Calculated properties

| Compound | Case | Theory | Remark | Initial-state O 1s binding-energy shift (relative to its element's mean in the defect-free film) [eV] | Initial-state O 1s binding-energy shift (relative to the same atom without the defect) [eV] |
|---|---|---|---|---|---|
| amorphous InGaZnO4 | O atom (bonded to 1 In, 1 Ga and 1 Zn; 2.76 Å from the defect) at an O vacancy holding two H (charge 0; as two H on metals; the missing O was bonded to 2 In and 1 Ga; nearest metals In at 2.0 Å, Ga at 2.0 Å, In at 2.9 Å, Ga at 3.6 Å and Ga at 3.9 Å) | r2SCAN | not checked against measurements; a learned potential made the glass; includes a lasting rearrangement of the glass; with the core hole its sign may differ | -0.41 | 0.13 |